Simulation summary

Task: estimate the DFT (r2SCAN) result for CaPdAs (space group P6_3/mmc).
Answer: resistivity times mean free path along worst axis 25.6 ×10⁻¹⁶ Ω m²

Q: What does DFT (r2SCAN) give for Y4CuAg (space group P4/mmm)?
A: The resistivity times mean free path along worst axis is 49.5 ×10⁻¹⁶ Ω m².

Task: estimate the DFT (r2SCAN) result for Ti4CoNiAs2 (space group Pm).
Answer: resistivity times mean free path along worst axis 31.2 ×10⁻¹⁶ Ω m²

Task: estimate the DFT (r2SCAN) result for MgTiAuIn (space group P4mm).
Answer: resistivity times mean free path along worst axis 31.9 ×10⁻¹⁶ Ω m²

Q: What does DFT (r2SCAN) give for Ba2Cu2In (space group C2/c)?
A: The resistivity times mean free path along worst axis is 31.5 ×10⁻¹⁶ Ω m².

Q: What does DFT (r2SCAN) give for CrMnP (space group P-62m)?
A: The resistivity times mean free path along worst axis is 42.7 ×10⁻¹⁶ Ω m² and the spin polarisation of current is 7 %.

Task: estimate the DFT (r2SCAN) result for Sr2Al2Ge3 (space group C2/m).
Answer: resistivity times mean free path along worst axis 82.8 ×10⁻¹⁶ Ω m²

Q: What does DFT (r2SCAN) give for YAu2ZnAl (space group I-4m2)?
A: The resistivity times mean free path along worst axis is 14.6 ×10⁻¹⁶ Ω m².

Q: What does DFT (r2SCAN) give for RhPt5Cu2 (space group Pbam)?
A: The resistivity times mean free path along worst axis is 8.93 ×10⁻¹⁶ Ω m².

Q: What does DFT (r2SCAN) give for SrSn8 (space group I4/mmm)?
A: The resistivity times mean free path along worst axis is 15.5 ×10⁻¹⁶ Ω m².

Q: What does DFT (r2SCAN) give for Sc4SnSbN2 (space group P-6m2)?
A: The resistivity times mean free path along worst axis is 36.8 ×10⁻¹⁶ Ω m².

Task: estimate the DFT (r2SCAN) result for Sc2AsS (space group R-3m).
Answer: resistivity times mean free path along worst axis 15.5 ×10⁻¹⁶ Ω m²

Task: estimate the r²SCAN+rVV10 result for AuGe4Te5 (space group I4/mmm).
Answer: resistivity times mean free path along worst axis 33.4 ×10⁻¹⁶ Ω m²

Q: What does DFT (r2SCAN) give for Mg6CoIn2 (space group P-62m)?
A: The resistivity times mean free path along worst axis is 21.3 ×10⁻¹⁶ Ω m².

Task: estimate the DFT (r2SCAN) result for Cs3RbCa2F9 (space group P-3m1).
Answer: resistivity times mean free path along worst axis 99.9 ×10⁻¹⁶ Ω m² and spin polarisation of current -100 %

Task: estimate the DFT (r2SCAN) result for Ru2ZrGa (space group P4/mmm).
Answer: resistivity times mean free path along worst axis 13.2 ×10⁻¹⁶ Ω m²